DFT results

According to rev-vdW-DF2, an ordered monolayer of the amine C4H11N (R-NH2 → RNH2*, R = butyl) on clean (0001) facet of α-phase Al2O3 (Γ = 5.11 molecules nm⁻², 1/cell) (remark: this kind of calculation missed its lab check; such tilts were far too large) has a tilt of the tails from the surface normal of 30 degrees.

According to optB88-vdW//rev-vdW-DF2, the reaction CH3CH2I* → C2H5* + I* on Rh(111) (remark: the same calculation in rev-vdW-DF2 missed its lab check) has an activation barrier from the adsorbed reactant of 0.40 eV and an energy of the transition state relative to the gas-phase reactant of -0.92 eV.

At the HSE06 level, a phosphorus-for-tellurium substitution in rhombohedral Sb2Te3 (6c site, 3-fold coordinated by antimony, average site–Sb distance 3.00 Å) shows a distance from the P atom to its nearest neighbour, Sb (charge -1) of 2.61 Å and a displacement of the P atom from the lattice site (charge -1) of 0.22 Å.

According to RPBE + transition-state theory with a kT/h prefactor, ordinary Ge–Ge bond in the vicinity of the Ge(001)/GeO2 interface (1.1 Å into the Ge from interface 1, total charge 0, reaction: among the atoms of Ge-Ge + NH3, a step that breaks Ge-Ge, Ge-Ge, Ge-N and N-H and forms Ge-H, Ge-N and Ge-H) (remark: one path at one site in one model; a more direct path may be much lower; not checked against measurements) has a log10 of the zero-point-corrected forward rate per second (at 125 °C) of -22.9, a log10 of the zero-point-corrected forward rate per second (at 400 °C) of -8.0, a log10 of the zero-point-corrected reverse rate per second (at 125 °C) of 7.2 and a log10 of the zero-point-corrected reverse rate per second (at 400 °C) of 9.7.

At the r²SCAN+rVV10 level, 2-atom platinum cluster on the (110) surface of tungsten (lowest-energy 3D or upright configuration) shows a shortest Pt-Pt distance within the cluster of 2.33 Å, a shortest distance to a surface W atom of 2.50 Å, a net Bader charge on the cluster of -1.04 e, a net Hirshfeld spin moment on the cluster of 0.0 μB and an adhesion energy against the free cluster frozen in this shape (positive if bound) of 6.14 eV.

According to rev-vdW-DF2, gaseous Ni(C12H28NP2STe)2 (C12H28NP2STe has SMILES CC(C)P(=S)(N=P([Te-])(C(C)C)C(C)C)C(C)C) (from the crystal with space group P-1, 1 formula unit per primitive cell) has a dipole moment of 1.29 D, a lowest harmonic wavenumber of 14 cm-1, a mean Ni-S bond length of 2.203 Å and a mean Ni-Te bond length of 2.519 Å.

At the transition-state theory on rev-vdW-DF2//r²SCAN+rVV10 (no better than guessing on published processes) level, the initial uptake of MoCl5 after the inhibitor 1-octanethiol (100 Pa; a layer with a one-molecule gap in each cell wherever it stays) on bare Mo(110) versus amorphous Si3N4 with 4.3 NH2 and 4.3 NH per nm² (precursor at 10 Pa) (remark: this method missed its lab check on sticking probabilities; first steps on ideal surfaces, not a film's selectivity; one patch of a glass that a learned potential made; the limits are for a further step that takes 1 s or no time; the slab has a lower form; this approach missed its lab check on selectivity; uptake on Mo(110) is rough; uptake on Si3N4 may be too high) shows a lower limit of log10 of the uptake rate on Mo(110) over that on Si3N4 (550 °C) of -4.7 and a upper limit of log10 of the uptake rate on Mo(110) over that on Si3N4 (550 °C) of -3.6.

At the DLPNO-CCSD(T)/CBS//B3LYP-D4 plus ωB97M-V/SMD solvation level, the Si-Si bond-breaking attack of OH⁻(aq) on the SiH(SiH3)F-SiH3 cluster model of silicon (3 additional explicit water molecules, 1 M etchant, associative mechanism) (remark: this method missed its lab check; rough, as its top isn't a saddle) shows a Gibbs energy barrier at 25 °C (largest rise from the reactants or any minimum reached first) of 42.2 kJ/mol and a log10 of the Eyring rate per bond in s⁻¹ (25 °C, 1 mol/L of etchant) of 5.4.

According to transition-state theory on ωB97M-V//r²SCAN+rVV10, the reaction [C2H5O]* + HfI4 → I* + [C2H5O]HfI3 at a full inhibitor layer of ethanol (bound by EtOH + OH* → C2H5O* + H2O; 5.9 per nm²) on a-HfO2 with an OH site density of 6.7 sites/nm² (surface cell area 1.19 nm², p = 10 Pa) (remark: not checked against measurements; in the adsorbed product the ligand only bridges to the surface; one patch of a glass that a learned potential made; other bonds change too; with estimated vibrations) has a log10 of the rate constant of desorption of the gaseous product in s⁻¹ (250 °C) of 9.0.

At the PBE0-D3(BJ)//ωB97X-D3(BJ) level, the gas-phase dissociative electron attachment e⁻ + Fe(dmbd) → Fe⁻ + dmbd (dmbd: 2,3-dimethylbutadiene) (remark: not checked against measurements) shows a thermochemical threshold energy at 0 K of 0.87 eV.

According to r2SCAN, a Zn atom (bonded to 5 O; 2.63 Å from the defect) at interstitial H (charge +1; as a hydroxyl; nearest metals Zn at 2.5 Å, Ga at 2.5 Å, In at 2.6 Å, Zn at 2.6 Å and In at 2.9 Å) in a-InGaZnO4 (remark: such values missed their lab check; a learned potential made the glass; includes a lasting rearrangement of the glass) has a quadrupole coupling C_Q of ⁶⁷Zn of 30.7 MHz and a field-gradient asymmetry η of 0.87.

At the r²SCAN+rVV10 level, wurtzite GaN doped with Sc (50% of all cation sites), with the dopants restricted to alternating c-planes (supercell of Ga24Sc24N48, σij = 0 for all components) shows a volume per cation site of 25.60 Å³, a c/a ratio of 1.556 and a mean internal parameter u of 0.3898.

At the optB88-vdW//rev-vdW-DF2 level, the reaction dmbd* → CH3C(CH2)C(CH2)CH2* + H* on Ru/Si-terminated CsCl-type RuSi(110) (dmbd: 2,3-dimethylbutadiene) (remark: the same calculation in rev-vdW-DF2 missed its lab check) shows an activation barrier from the adsorbed reactant of 0.88 eV and an energy of the transition state relative to the gas-phase reactant of -0.54 eV.

According to vdW-DF2, H2Se adsorbed on bare Mo(110) (coverage 0.89 per nm², intact) (remark: at best metastable, as a reacted form is lower in r2SCAN+rVV10) has a shortest bond from adsorbate Se to surface Mo of 2.75 Å.

At the r²SCAN+rVV10 level, the reaction P (adatom) + Si (top layer) → P (top layer) + Si (adatom) (an adatom's exchange into the top layer) on adsorbate-free Si0.75Ge0.25(001)-(2×1) with its in-plane lattice constrained to that of Si (−1.0%) (in-plane supercell area 2.36 nm²) (remark: not checked against measurements; one random arrangement of the alloy) shows a reaction energy of 0.22 eV and a reaction energy (to the product, at the best site found) of 0.17 eV.

According to r2SCAN, an O atom (bonded to 2 In and 2 Zn; 2.74 Å from the defect) at an O vacancy (charge +2; the missing O was bonded to 1 In, 1 Ga and 2 Zn; nearest metals Zn at 2.0 Å, Ga at 2.1 Å, In at 2.3 Å, Zn at 2.8 Å and Zn at 3.0 Å) in amorphous In-Ga-Zn oxide (In:Ga:Zn = 5:1:6) (remark: such values missed their lab check; a learned potential made the glass) has a quadrupole coupling C_Q of ¹⁷O of 3.54 MHz and a field-gradient asymmetry η of 0.15.

According to r²SCAN+rVV10, 1-hexene adsorbed on clean Cu(111) surface (in-plane cell area 0.88 nm²) has a molecular adsorption energy (negative if bound) of -0.95 eV.

According to HSE06-D3(BJ)//r²SCAN+rVV10, the reaction N-H* + Mo(C6H6)2 → N-Mo(C6H6)(C6H6·H)* on (0001) surface of β-Si3N4 with 6.0 OH and 6.0 NH groups per square nanometre (in-plane cell area 1.50 nm²) (remark: r2SCAN+rVV10 missed its lab check on barriers; a higher saddle may lie on the way; a lower path may exist; from a constrained structure, not a true saddle; its electronic state is in doubt; the path was followed in a higher electronic state; the saddle may be that of another motion; the slab has a lower form) has an activation barrier (from the adsorbed state) of 2.70 eV.

At the RPBE on r²SCAN+rVV10 geometries level, one Rh atom on free-standing monolayer 1H-MoS2 with O in place of both S atoms of one column (remark: not checked against measurements) shows a barrier to pass through the sheet from where it lands of 3.46 eV.

At the transition-state theory on rev-vdW-DF2//r²SCAN+rVV10 (no better than guessing on published processes) level, the initial uptake of HfCl4 after the inhibitor 1,2,4-triazole (100 Pa; a layer with a one-molecule gap in each cell wherever it stays) on pair of bare Cu(111) and, as its reference, amorphous SiO2 with 4.1 OH/nm² (at 10 Pa precursor) (remark: this method missed its lab check on sticking probabilities; first steps on ideal surfaces, not a film's selectivity; one patch of a glass that a learned potential made; the limits are for a further step that takes 1 s or no time; the slab has a lower form; this approach missed its lab check on selectivity; uptake on Cu(111) may be too high) shows a lower limit of log10 of the uptake rate on Cu(111) over that on SiO2 (250 °C) of -3.1, a lower limit of log10 of the uptake rate on Cu(111) over that on SiO2 (350 °C) of -4.5, a upper limit of log10 of the uptake rate on Cu(111) over that on SiO2 (250 °C) of 0.4 and a upper limit of log10 of the uptake rate on Cu(111) over that on SiO2 (350 °C) of 1.0.

According to HSE06, a zinc-for-boron substitution in Al7BN8 [#8] (ordered alloy) has a distance from the Zn atom to its nearest neighbour, N (charge 0) of 2.00 Å, a displacement of the Zn atom from the lattice site (charge 0) of 0.17 Å, a distance from the Zn atom to its nearest neighbour, N (charge -1) of 2.03 Å and a displacement of the Zn atom from the lattice site (charge -1) of 0.06 Å.

According to ωB97X-D3(BJ), the reactant complex of the gas-phase reaction Zr(N(CH3)2)4 + Si(NH2)4 → Zr(NHSi(NH2)3)(N(CH3)2)3 + HN(CH3)2 (singlet; second reactant: a molecular model of an amino group; surface modeled: silicon nitride) has a H-N distance (bond that the reaction forms) of 2.68 Å and a H-N Mayer bond order (bond that the reaction forms) of 0.00.

According to optB88-vdW//rev-vdW-DF2, SiHCH3 adsorbed on Sc/Si-terminated ScSi(010) (axes c < a < b) (remark: the same calculation in rev-vdW-DF2 missed its lab check) has a formation energy (against CH4(g), SiH4(g) and H2(g)) of -0.36 eV.

At the PBEsol level, rutile-phase TiO2 doped substitutionally with 2 Sc in place of Ti and interstitially with 2 H per 8 formula units (lowest-energy config. found, stress = 0, SG P1, ideal rutile axes, a ≤ b) (remark: not checked against measurements; undoped rutile TiO2 comes out much too soft; includes local shifts around the defects) shows a mean polar displacement of Ti along a of 0.076 Å, a mean polar displacement of Ti along b of 0.026 Å, a mean polar displacement of Ti along c of 0.017 Å and an ionic polarization from formal charges of 9.6 μC/cm².

According to r2SCAN, interfacial P in the Ru(0001)/N-TiN(111) coincidence interface (N-terminated TiN) (interfacial solute density of one atom per 1.01 nm², 16:13 surface cells in coincidence at 13.9°, TiN side strained by 0.3% and 0.3%) (remark: this method missed its lab check; an idealized interface, with no sites tried inside the TiN) has a Rice-Wang change in the work of separation per solute atom (negative if embrittling) (solute on the TiN fracture surface) of -1.18 eV and a change in the work of separation per area (solute on the TiN fracture surface) of -0.19 J/m².

At the r²SCAN+rVV10 level, two Sc atoms substituting for Ga, paired, at the 180° domain wall on (21-30) in wurtzite GaN (IDB* with kinks 2.5 u.c. apart, migration step = shift of the existing kinks, q = 0, r1 = (0.333, 0.667, 0), r2 = (-0.667, -0.333, 0) (fractional, nonpolar parent cell), A_wall = 87 Å² per defect) (remark: not checked against measurements) shows a binding energy to the wall (positive if they attract) of 0.119 eV and a size of its energy difference between the two domains of 0.000 eV.

According to HSE06 on r²SCAN geometries, an O atom (bonded to 4 Zn; 3.02 Å from the defect) at an O vacancy holding one H (charge -1; as H on metal; the missing O was bonded to 4 Zn; nearest metals Zn at 1.3 Å, Zn at 1.7 Å, Zn at 1.7 Å, Zn at 2.8 Å and In at 3.3 Å) in amorphous In-Zn oxide (In:Zn = 1:3) (remark: such values missed their lab check; a learned potential made the glass; it may ionize in a larger cell; metals trap two of the electrons, and in HSE06 such forms are almost never as stable as charge +1; includes a lasting rearrangement of the glass) has a quadrupole coupling C_Q of ¹⁷O of 2.83 MHz.

At the dielectric-dependent r²SCAN hybrid on r²SCAN geometries level, Mn_Ga at the Ga core of the 90° Shockley partial dislocation in GaAs [#216] (Burgers vector 1/6⟨112⟩, line along ⟨110⟩, glide plane (111), core structure: glide set, with the double-period reconstruction, one defect per 16.0 Å of line) (remark: the same calculation in r2SCAN missed its lab check in Si; includes the potential of a charged line, which depends on the cell) shows a binding energy to the dislocation (positive if they attract, Fermi level at mid-gap, charge +1 at the core and -1 in the bulk) of 0.17 eV.

According to r²SCAN with semicore states, an O atom (bonded to 2 Ga and 1 Zn at 1.83 to 1.93 Å) in a-InGaZnO (In:Ga:Zn = 1:3:2) (defect-free quenched configuration #2) (remark: such values missed their lab check; a learned potential made the glass) has a quadrupole coupling C_Q of ¹⁷O of 5.13 MHz.

According to scalar-relativistic PBE0, the isolated neutral Ni–Cd diatomic system (pair energy minus the sum of the isolated-atom energies, lowest state found) (remark: not checked against measurements) has an interaction energy (0.3 Å apart) of 8458.2 eV, an interaction energy (0.35 Å apart) of 5688.4 eV, an interaction energy (0.4 Å apart) of 3953.7 eV, an interaction energy (0.45 Å apart) of 2849.5 eV, an interaction energy (0.5 Å apart) of 2065.5 eV and an interaction energy (0.6 Å apart) of 1081.2 eV.

At the ωB97M-V//r²SCAN+rVV10 level, the reaction CoI2* → Co vacancy + CoI2(g) at a top Co atom (originally bonded to 5 Cl) on CoCl2(10-14) (1.49 nm² cell) (remark: not checked against measurements) shows a desorption energy of the etch product of 2.99 eV.

At the LDA on r²SCAN+rVV10 geometries level, a t-ZrO2 (001) slab in vacuum (P42/nmc, 6 cation layers) (hkl in the 3.6 × 3.6 × 5.2 Å cell setting, O → 2 Cl substitution at a coverage of 1 per 26 Å² on each surface) (remark: not checked against measurements) shows an energy of the crystal that it was cut from relative to the bulk monoclinic (P21/c) phase of 54.7 meV per cation.